Simulation summary

Calculations on cubic Ta₃S in #223 with DFT (PBEsol) yield a density of states within about 0.4 eV of the Fermi level of 0.499 states/eV per atom and a highest zone-centre vibration of the computed cell of 265.6 cm⁻¹.

With DFT (PBEsol), we obtain for trigonal BaLa₃Al₈ in #156 a density of states within about 0.4 eV of the Fermi level of 0.612 states/eV per atom, a shear modulus (Hill average) of 34.80 GPa, a Young's modulus (Hill average) of 88.30 GPa, an elastic constant C11 of 122.8 GPa, an elastic constant C12 of 31.52 GPa and an elastic constant C13 of 44.97 GPa.

With LDA (VWN), we obtain for tetragonal CrMoNi₈ in #83 a density of states within about 0.4 eV of the Fermi level of 1.215 states/eV per atom.

With r²SCAN+D3(BJ), we obtain for tetragonal Ti₄CuZn in #123 a density of states within about 0.4 eV of the Fermi level of 0.782 states/eV per atom.

With DFT-LDA, we obtain for orthorhombic AgAuSn₈ in #21 a density of states within about 0.4 eV of the Fermi level of 0.465 states/eV per atom and a highest zone-centre vibration of the computed cell of 157.8 cm⁻¹.

Calculations on monoclinic TaRh₂ in #11 with HSE06 hybrid DFT yield a density of states within about 0.4 eV of the Fermi level of 0.452 states/eV per atom.

Calculations on trigonal Hg₄SiGe₃Te₄ in #156 with r²SCAN+rVV10 yield a density of states within about 0.4 eV of the Fermi level of 0.228 states/eV per atom, a highest zone-centre vibration of the computed cell of 227.5 cm⁻¹ and an energy of mixing from HgGeTe and HgSiTe in the P3m1 structure of 0.303 meV/atom.

With HSE06 hybrid DFT, we obtain for tetragonal Mn₃Pb in #99 a density of states within about 0.4 eV of the Fermi level of 0.389 states/eV per atom, a shear modulus (Hill average) of 35.95 GPa, a Young's modulus (Hill average) of 89.11 GPa, an elastic constant C11 of 101.7 GPa, an elastic constant C12 of 32.99 GPa and an elastic constant C13 of 34.39 GPa.

With optB88-vdW, we obtain for SbP3 in P1 a density of states within about 0.4 eV of the Fermi level of 0.199 states/eV per atom.

With r²SCAN+SOC, we obtain for tetragonal La₄Ru₄Si₃Ge in #107 (at p = 1 GPa) a density of states within about 0.4 eV of the Fermi level of 0.655 states/eV per atom.

Calculations on orthorhombic NbW₂Mo₉ in #71 with AM05 yield a density of states within about 0.4 eV of the Fermi level of 0.580 states/eV per atom.

Calculations on La4Pd3O8 in I4/mmm with r²SCAN+SOC yield a density of states within about 0.4 eV of the Fermi level of 0.148 states/eV per atom.

Calculations on orthorhombic LaAgPt₂Al₂ in #66 with mBEEF (remark: doubtful) yield a density of states within about 0.4 eV of the Fermi level of 0.501 states/eV per atom.

With DFT (PBEsol), we obtain for tetragonal TiNbZr₄Zn₆ in #139 a density of states within about 0.4 eV of the Fermi level of 0.683 states/eV per atom and a highest zone-centre vibration of the computed cell of 252.0 cm⁻¹.

With WC+SOC, we obtain for tetragonal PtAu in #123 ((1,1) superlattice) a density of states within about 0.4 eV of the Fermi level of 0.866 states/eV per atom.

With r2SCAN meta-GGA, we obtain for cubic CuS in #225 a density of states within about 0.4 eV of the Fermi level of 0.519 states/eV per atom and a highest zone-centre vibration of the computed cell of 297.7 cm⁻¹.

With r2SCAN meta-GGA, we obtain for Zr2PS2 in C2/m a density of states within about 0.4 eV of the Fermi level of 0.323 states/eV per atom.

With MGGAC, we obtain for trigonal GaAl₅N₅P in #156 (biaxial ε_∥ = +2%, (0001) plane) a density of states within about 0.4 eV of the Fermi level of 0.027 states/eV per atom.

Calculations on AlB2-type NbB2 in P6/mmm with r²SCAN+SOC yield a density of states within about 0.4 eV of the Fermi level of 0.330 states/eV per atom.

With optB88-vdW, we obtain for CaY2Pt2Au in I4mm a density of states within about 0.4 eV of the Fermi level of 0.563 states/eV per atom.

With rev-vdW-DF2, we obtain for pyrite-type PtSb₂ (biaxial ε_∥ = -0.75%, (001) plane) a density of states within about 0.4 eV of the Fermi level of 0.198 states/eV per atom, an energy relative to the unstrained cell of 2.024 meV/atom and a mean in-plane stress, positive in tension of -1.896 GPa.

Calculations on VRh in Cmcm with HSEsol yield a density of states within about 0.4 eV of the Fermi level of 0.427 states/eV per atom.

With r2SCAN meta-GGA, we obtain for monoclinic Y₄PSbBi₂ in #10 a density of states within about 0.4 eV of the Fermi level of 0.149 states/eV per atom and a highest zone-centre vibration of the computed cell of 225.0 cm⁻¹.

Calculations on ZrTiNbPd in Cmm2 with optB86b-vdW yield a density of states within about 0.4 eV of the Fermi level of 0.987 states/eV per atom.

With HSEsol, we obtain for B2 RuZr in Pm-3m a density of states within about 0.4 eV of the Fermi level of 0.206 states/eV per atom and a highest zone-centre vibration of the computed cell of 239.2 cm⁻¹.

With PBEsol+SOC, we obtain for rhombohedral AlPd₃ in #166 a density of states within about 0.4 eV of the Fermi level of 0.743 states/eV per atom.

With DFT-LDA, we obtain for Zr2Ti3VC6 in P4/mmm a density of states within about 0.4 eV of the Fermi level of 0.299 states/eV per atom.

Calculations on RuN2 in Pnnm with DFT (PBEsol) yield a density of states within about 0.4 eV of the Fermi level of 0.481 states/eV per atom.

With DFT-LDA, we obtain for Hf5S3Se5Te2 in P3m1 a density of states within about 0.4 eV of the Fermi level of 0.204 states/eV per atom.

Calculations on cubic Sc₆In₂CN in #225 with AM05 yield a density of states within about 0.4 eV of the Fermi level of 0.358 states/eV per atom.

Calculations on tetragonal FeS in #129 with GAM yield a density of states within about 0.4 eV of the Fermi level of 0.671 states/eV per atom.

Calculations on trigonal Ga₇AlN₅As₃ in #156 with HSE06 hybrid DFT yield a density of states within about 0.4 eV of the Fermi level of 0.056 states/eV per atom.